First-principles data

r2SCAN gives the (33-1) surface of Cd11V(CN2)12 [C2/m] a surface energy of 0.43 J/m². r2SCAN predicts that a (102) slab of orthorhombic P₂Ti [Pnma] has a surface energy of 1.25 J/m². r2SCAN predicts that a (112) slab of orthorhombic Rb₂S₄Zn₃ [Ibam] has a surface energy of 0.36 J/m². r2SCAN predicts that a (100) slab of cubic BaO₂₄Sr₇Ti₈ [Pm3̄m] has a surface energy of 1.20 J/m². r²SCAN+rVV10 predicts that a (0001) slab of rhombohedral Ba₃S₈V₂ [R3̄m] has a surface energy of 0.43 J/m². r2SCAN predicts that a (110) slab of triclinic As₇In₃₂P₂₄Ru [P1] has a surface energy of 0.66 J/m². r²SCAN+rVV10 predicts that the (110) surface of Tl2HgSnSe4 [I-42m] has a surface energy of 0.31 J/m². r²SCAN+rVV10 gives a (212) slab of tetragonal H₂S₃Si₂ [P4̄2₁c] a surface energy of 0.16 J/m². r²SCAN+D4 gives a (101̄1) slab of trigonal Ge₃Se₂Te [P3m1] a surface energy of 0.43 J/m². r2SCAN predicts that the (100) surface of Ti7TaC8 [Fm-3m] has a surface energy of 1.75 J/m². r2SCAN gives a (101) slab of tetragonal Ca₂MnP₃Pd₇ [I4̄m2] a surface energy of 1.30 J/m². PBEsol predicts that a (112̄2) slab of hexagonal GaSn₃Zr₅ [P6₃/mcm] has a surface energy of 1.74 J/m². r2SCAN gives a (104) slab of tetragonal Ag₃Al [P4/nmm] a surface energy of 0.83 J/m². r2SCAN gives a (114) slab of tetragonal CGe₃P₁₆Si₄Zn₈ [I4̄] a surface energy of 0.92 J/m². r²SCAN+rVV10 gives a (101̄7) slab of rhombohedral Cu₂GaSr [R3̄m] a surface energy of 1.13 J/m². r2SCAN predicts that the (010) surface of Ti2BeB3 [Pmm2] has a surface energy of 3.77 J/m². r2SCAN gives a (110) slab of L12 PbPt₃ a surface energy of 1.14 J/m². r²SCAN+rVV10 predicts that a (001) slab of monoclinic Ca₂Fe₇O₁₁ [C2/m] has a surface energy of 1.65 J/m². r2SCAN predicts that the (121) surface of LiNiVO4 [Imma] has a surface energy of 1.02 J/m². PBEsol gives the (310) surface of Zr6As2O [C2/m] a surface energy of 1.58 J/m². r2SCAN gives a (401̄) slab of monoclinic Al₈CoFe₂ [C2/m] a surface energy of 1.44 J/m². r²SCAN+rVV10 gives a (111) slab of orthorhombic N₂OTiZn₂ [Cmc2₁] a surface energy of 1.69 J/m². r2SCAN gives the (111) surface of V6CoSi [Pm-3] (no spin) a surface energy of 2.80 J/m². r²SCAN+rVV10 predicts that a (100) slab of orthorhombic AsBaLi₂ [Pmmn] has a surface energy of 0.58 J/m². r2SCAN predicts that the (111) surface of CaPd4Sn2 [P42/mnm] (remark: perhaps lowered by a distortion) has a surface energy of 1.05 J/m². r2SCAN predicts that a (310) slab of tetragonal CaCu₉Si₂ [I4₁/amd] has a surface energy of 1.43 J/m². r2SCAN gives a (010) slab of monoclinic InIr₂La₂ [C2/c] a surface energy of 0.97 J/m². r2SCAN gives the (111) surface of Ta3W13 [Pm-3m] a surface energy of 3.85 J/m². r2SCAN gives a (021) slab of monoclinic Nb₇O₄₈Pb₁₆SbTi₄Zn₄ [Cm] (remark: perhaps lowered by a distortion) a surface energy of 0.91 J/m². r2SCAN gives a (102̄) slab of monoclinic C₃SiV₆ [P2₁/m] a surface energy of 2.36 J/m². r2SCAN gives a (121) slab of orthorhombic CsO₆SbTe [Imma] (remark: may be polar) a surface energy of 1.29 J/m². r²SCAN+rVV10 predicts that a (111) slab of orthorhombic Ca₂NbO₄ [Pbam] has a surface energy of 1.14 J/m².